Computed values

amorphous phase of In-Ga-Zn-O with 5:1:6 cation stoichiometry, In atom (bonded to 5 O; 3.72 Å from the defect) at an O vacancy holding one H (charge +1; as H on metal; the missing O was bonded to 1 In and 3 Zn; nearest metals Zn at 1.8 Å, In at 2.1 Å, Zn at 2.4 Å, Zn at 2.4 Å and In at 3.6 Å)
functional: LAK on r2SCAN geometries
remark: such values missed their lab check, which had only other elements; a learned potential made the glass
quadrupole coupling C_Q of ¹¹⁵In: 105 MHz

amorphous-phase In2O3, In atom (neighbours O at 2.04, 2.06, 2.09 and 2.10 Å; nearest metal In at 3.29 Å; 2.84 Å from the defect) at interstitial H (charge +1; as a hydroxyl; nearest metals In at 2.7 Å, In at 2.8 Å, In at 3.1 Å, In at 3.2 Å and In at 3.2 Å)
functional: r2SCAN
remark: not checked against measurements; a learned potential made the glass; includes a lasting rearrangement of the glass; without the cell's charged background, about 0.2 eV higher per unit of positive charge; with the core hole its sign may differ
initial-state In 1s binding-energy shift (relative to its element's mean in the defect-free film): 0.81 eV
initial-state In 1s binding-energy shift (relative to the same atom without the defect): 0.48 eV

Σ3 [1-10] asymmetric tilt grain boundary with (44-5)/(-2-27) boundary planes in fcc Ir
functional: r2SCAN
radius of the largest interstitial hole, to the nearest nucleus: 2.13 Å

amorphous phase of In-Ga-Zn-O with 4:2:3 cation stoichiometry, In atom (neighbours O at 2.11, 2.12, 2.19, 2.21, 2.25 and 2.44 Å; nearest metal Ga at 3.10 Å; 4.38 Å from the defect) at an O vacancy (charge +1; the missing O was bonded to 1 In, 1 Ga and 1 Zn; nearest metals Ga at 1.7 Å, In at 2.3 Å, Zn at 2.4 Å, In at 2.9 Å and Zn at 3.2 Å)
functional: r2SCAN
remark: not checked against measurements; a learned potential made the glass; it may ionize in a larger cell; this method's Ga and In couplings were 30 to 70% too small in two measured radicals; the isotropic part lacks core polarization; this form is never the stable one in HSE06
isotropic ¹¹⁵In hyperfine coupling: 56.1 MHz
principal ¹¹⁵In hyperfine value (smallest in size): 55.3 MHz
principal ¹¹⁵In hyperfine value (middle in size): 55.4 MHz
principal ¹¹⁵In hyperfine value (largest in size): 57.7 MHz

gaseous MoCpBr, name: bromo(cyclopentadienyl)molybdenum
functional: PBE0-D3(BJ)//ωB97X-D3(BJ)
remark: the singlet is spin-contaminated, so the true gap is probably about twice this
electronic energy of the singlet relative to the triplet: 0.25 eV

amorphous In-Ga oxide (In:Ga = 3:1), O atom (bonded to 2 In and 1 Ga; 3.73 Å from the defect) at an O vacancy holding one H (charge +1; as H on metal; the missing O was bonded to 1 In and 2 Ga; nearest metals Ga at 2.1 Å, In at 2.3 Å, Ga at 2.7 Å, Ga at 3.3 Å and In at 3.5 Å)
functional: HSE06 on r2SCAN geometries
remark: such values missed their lab check; a learned potential made the glass
quadrupole coupling C_Q of ¹⁷O: 4.75 MHz

SiOCN (amorphous, 11 at% H, model formula Si40O40N18C10H14), one H2 molecule, at the bottleneck of one cell, ring of 11 Si, 5 N and 6 O atoms, centered 1.84 Å from the nearest atom of the unperturbed glass, shortest contact H–H 1.86 Å
functional: rev-vdW-DF2 on r2SCAN+rVV10 geometries
remark: not checked against measurements; the glass is a bond-switching model; one of the path's saddles is unconfirmed, so the barrier may be too low
barrier to permeation (highest point of the easiest path through the glass, relative to the free gas): 0.01 eV
barrier to diffusion (highest point of the easiest path through the glass, relative to the lowest site): 0.15 eV

a free-standing (11-20) film of 12 cation layers cut from wurtzite (P63mc) AlN, bare
functional: r2SCAN+rVV10
remark: the same calculation in HSE06 missed its lab check; the k-mesh can miss a band edge
ionisation energy (from the bulk band edge, mean of both faces): 6.23 eV

7 at.% F-doped silica glass (SiOF) modeled as Si36F8O68, reaction Si-O + HF → Si-F + H-O of one molecule with one Si-O bond, unreacted molecule beside one Si–O bond (1.63 Å, chosen for a low saddle-point energy), Si under attack 4-fold coordinated by O, leaving O 2-fold by Si at 132° to the bond
functional: r2SCAN+rVV10
remark: the glass is a bond-switching model
distance from the attacked Si to the leaving O: 1.63 Å
distance from the attacked Si to the molecule's F: 3.31 Å
distance from the molecule's F to the transferred H: 0.94 Å
distance from the leaving O to the transferred H: 2.88 Å

zircon-type hafnium silicate, N replacing O (NO), charge +3, spin 1, about C1 symmetry, nucleus: O with 1 Si at 1.63 Å and 2 Hf at 2.10 to 2.34 Å, 2.69 Å from the atom with the most spin
functional: r2SCAN on HSE06 geometries
remark: this charge is never the stable one; a lower, rearranged state exists
quadrupole coupling eQVzz/h of ¹⁷O: -2.81 MHz
net spin on the atom (in its Voronoi cell): 0.028 electrons

InGaZnO4 (IGZO) (space group No. 10), Hg replacing Ga (HgGa), ordered cations, spin moment of 0 μB in the +1 charge state and 1 μB in the 0 charge state
functional: r2SCAN
remark: a lower electronic state was found; one charge would lose its carrier to a band; such values missed their lab check
emission width at 0 K (electron capture at charge +1): 0.40 eV

LuRh (space group Pm-3m), r2SCAN structure
functional: r2SCAN + Boltzmann transport with a constant mean free path
remark: not checked against measurements
transverse orbital magnetoresistance Δρ/ρ (averaged over three axes, with field times mean free path at 100 T nm): 3.7 %
transverse orbital magnetoresistance Δρ/ρ (averaged over three axes, with field times mean free path at 1000 T nm): 67 %
longitudinal orbital magnetoresistance Δρ/ρ (averaged over three axes, with field times mean free path at 100 T nm): 0.31 %
longitudinal orbital magnetoresistance Δρ/ρ (averaged over three axes, with field times mean free path at 1000 T nm): 3.7 %